Computed values

| Compound | Theory | Remark | Result |
|---|---|---|---|
| GaN–Nb₀.₉Sc₀.₁O₂.₄ interface | r²SCAN with hybrid band edges | a learned potential made the glass; this method failed a lab check: barrier for electrons | CBO (Nb₀.₉Sc₀.₁O₂.₄ relative to GaN) 1.046 eV |
| Cr(110) on Ga2O3(11−20) (corundum structure) | r²SCAN+rVV10 with HSE06 band edges | - | electron Schottky barrier 0.00 eV |
| AuPb₂/Ga₂AsSb (001) contact | r²SCAN with HSE06 band edges | this method failed its lab check | electron Schottky barrier 0.31 eV; hole Schottky barrier 0.10 eV |
| Fm-3m Cu(111) on R-3m Ba3Nb2O8(0001) | r²SCAN+rVV10 with HSE06 band edges | this method failed a lab check: a barrier's change between two metals on one substrate | electron Schottky barrier 3.37 eV; hole Schottky barrier 2.82 eV |
| SiGe₃–TaO₂.₁₄N₀.₂₄ interface | r²SCAN with hybrid band edges | a learned potential made the glass; this method failed its lab check | CBO (TaO2.14N0.24 relative to SiGe3) 0.939 eV; VBO (barrier for holes) 3.028 eV |
| cubic MgAl₂O₄ (110) with a rhombohedral Pd₂₀Te₇ (01-12) overlayer | r²SCAN+rVV10 with HSE06 band edges | this method failed a lab check: a barrier's change between two metals on one substrate | electron Schottky barrier 3.71 eV; hole Schottky barrier 3.56 eV |
| PtGe/Ge (111) contact | r²SCAN with HSE06 band edges | - | electron Schottky barrier 0.65 eV; hole Schottky barrier 0.00 eV |
| trigonal SrMg₂As₂ (0001) with a C15 YPt₂ (100) overlayer | r²SCAN+rVV10 with HSE06 band edges | this method failed a lab check: a barrier's change between two metals on one substrate | electron Schottky barrier 0.94 eV; hole Schottky barrier 0.92 eV |
| Ni (111)/monolayer InSe junction | r²SCAN+rVV10 with HSE06 band edges | this method failed a lab check: a barrier's change between two contacts, against spectra | electron Schottky barrier 0.385 eV; hole Schottky barrier 2.027 eV |
| Cmcm Fe3Al2Si4(010) on P-3m1 Ho2O2Se(0001) | r²SCAN+rVV10 with HSE06 band edges | this method failed a lab check: a barrier's change between two metals on one substrate; 4f levels left out | electron Schottky barrier 0.66 eV; hole Schottky barrier 2.30 eV |
| LuSi/Si (111) contact, with interfacial N | r²SCAN with HSE06 band edges | this method failed its lab check | electron Schottky barrier 0.39 eV; hole Schottky barrier 0.73 eV |
| orthorhombic Ag₂O₃ (010) with a cubic YPd₃ (110) overlayer | r²SCAN+rVV10 with HSE06 band edges | this method failed a lab check: a barrier's change between two metals on one substrate | electron Schottky barrier 0.22 eV; hole Schottky barrier 1.48 eV |